DFT results

DD-PBE0 on HSE06 geometries gives the Ge-N pair (Ge_Si–N_O) in α-quartz silica (q = 0, S = 1/2, approximately C1 symmetry) a spin population summed over all Ge atoms of 0.00 electrons, a spin population summed over all N atoms of 0.92 electrons, a spin population summed over all O atoms of 0.07 electrons and a spin population summed over all Si atoms of 0.01 electrons.

LAK on r²SCAN geometries gives an In atom (bonded to 5 O; 3.14 Å from the defect) at an O vacancy holding one H (charge +1; as H on metal; the missing O was bonded to 3 In; nearest metals In at 2.1 Å, In at 2.3 Å, In at 2.5 Å, In at 3.1 Å and In at 3.2 Å) in a-In-Zn-O (cation ratio In:Zn = 5:1) (remark: such values missed their lab check, which had only other elements; a learned potential made the glass) a quadrupole coupling constant C_Q of ¹¹⁵In of 219 MHz.

r²SCAN-D4//ωB97X-D3(BJ) predicts that the neutral Br-loss channel leading to the loose ion–neutral complex [GaBr2·THF]⁻ in gas-phase DEA to GaBr3·THF (thf: tetrahydrofuran) (remark: not checked against measurements) has a thermochemical threshold at 0 K of 1.31 eV.

transition-state theory on ωB97M-V//r²SCAN+rVV10 gives the reaction O-H* + HfCp(NMe2)3 → O-Hf(C5H5)(NMe2)2* + HNMe2 (HfCp(NMe2)3 = (cyclopentadienyl)tris(dimethylamido)hafnium) at a full inhibitor layer of butyl(dimethylamino)dimethylsilane (bound by SiMe2(nBu)(NMe2) + H* → SiC6H15* + C2H7N; 2.5 per nm²) on OH-terminated amorphous HfO2 (6.7 OH nm⁻²) (1.19 nm² supercell, gas pressure 10 Pa) (remark: not checked against measurements; from a constrained structure, not a true saddle; one patch of a glass that a learned potential made; the final products' energy is unknown; with estimated vibrations) a log10 of the net turnover frequency in s⁻¹ at 150 °C, neglecting competing reactions of -72.4, a log10 of the net turnover frequency in s⁻¹ at 250 °C, neglecting competing reactions of -60.0 and a log10 of the net turnover frequency in s⁻¹ at 350 °C, neglecting competing reactions of -51.5.

rev-vdW-DF2 gives gaseous Co(cod)(C5H5) (from the crystal with space group P21/c, 4 formula units per primitive cell) a dipole moment magnitude of 0.13 D, a lowest normal-mode frequency (harmonic) of 6 cm-1 and a Co-C bond length (avg.) of 2.048 Å.

r²SCAN with a full core hole gives an O atom (neighbours Zn at 1.88 Å (which has 4 O), Zn at 1.99 Å (4 O), Zn at 2.03 Å (4 O), Zn at 2.09 Å (4 O); 3.8 Å from the defect) at an O vacancy (charge 0; the missing O was bonded to 2 Ga and 2 Zn; nearest metals Ga at 1.4 Å, Ga at 1.6 Å, Zn at 2.1 Å, Zn at 2.5 Å and Zn at 3.3 Å) in amorphous In-Ga-Zn oxide (In:Ga:Zn = 1:3:6) (1 eV broadening, energy scale calibrated to ZnO's measured peak) (remark: not checked against measurements; a learned potential made the glass) an O K-edge absorption intensity at the top of peak 1 of 3 (as a cross section) of 0.96 Mb, a σ_peak (O K-edge, 2nd of 3 peaks) of 0.92 Mb and a σ_abs at the 3rd of 3 O K-edge peaks of 0.49 Mb.

DFT-r2SCAN predicts that an O vacancy near the interface of amorphous HfO2 on amorphous InGaZnO4 (1.5 Å into the amorphous HfO2 from interface 2, total charge 0, reaction: the O vacancy + H2 → 2 H on its cations) (remark: one path at one site in one model; the reactants have a lower arrangement; only H's modes are counted; not checked against measurements) has a zero-point energy contribution to the forward reaction barrier for hydrogen (¹H) of -0.105 eV, a zero-point vibrational energy (ZPVE) correction to the forward barrier height, deuterium case of -0.074 eV, a ZPE(transition state) − ZPE(final state) for hydrogen of -0.040 eV, a ΔE_ZPE,rev (D) of -0.028 eV, a ΔZPE of reaction for H of -0.065 eV and a zero-point energy correction to the reaction energy, with deuterium of -0.046 eV.

r²SCAN+rVV10 predicts that a Cl atom (in Cl3MoO; bonded to Mo, and to Ni of the surface; one of 2 alike) of reacted MoOCl4 (split into Cl3MoO (on Ni and Si) and Cl (on Si)) on bare NiSi(010), in the setting Pnma, whose b is the shortest axis (coverage 0.89 per nm²) (remark: the thin slab distorts; the surface is metastable, as it has a lower form; other products may be lower) has a d_Cl-Mo of 2.44 Å, a length of the Cl-Ni bond to the substrate of 2.29 Å and a Δz above the uppermost heavy atom of the adsorbate-free surface of 2.3 Å.

RPBE on r²SCAN geometries gives vacancy-mediated migration of La in cubic Al3Sc (scandium trialuminide) [Pm-3m, no. 221] (Al-site substitutional–vacancy pair, vacancy also on the Al site) (remark: not checked against measurements) a solute–vacancy binding energy (positive = attractive) of 1.32 eV.

DFT-r2SCAN gives h-BN-like AlN with 4.17% Sc substitution on the cation sublattice, layers constrained to be planar (σ = 0, single SQS configuration, Al46Sc2N48) (remark: the same calculation in HSE06 missed its lab check) a calculated energy gap (counting any defect levels) of 3.9 eV.

DFT (LDA) gives vacancy-compensated Mg-doped wurtzite GaN (Mg on 18.8% of cation sites, vacancies on 6.25% of N sites) (σ = 0, monodomain, single SQS configuration, Ga39Mg9N45) (remark: not checked against measurements) an elastic stiffness coefficient c11 (Voigt notation) of 265 GPa, an elastic stiffness coefficient c12 (Voigt notation) of 112 GPa, an elastic stiffness coefficient c13 (Voigt notation) of 87 GPa, an elastic stiffness coefficient c33 (Voigt notation) of 298 GPa and an elastic stiffness coefficient c44 (Voigt notation) of 71 GPa.

HSE06 on r²SCAN+rVV10 geometries gives Ca-substituted perovskite SrTiO3 (4 Ca on Sr sites per 8 formula units) (one quasi-random cell, (110) film at -2% biaxial strain, space group Pm) (remark: not checked against measurements; for one orientation of the dopants) a calculated energy gap of 3.7 eV.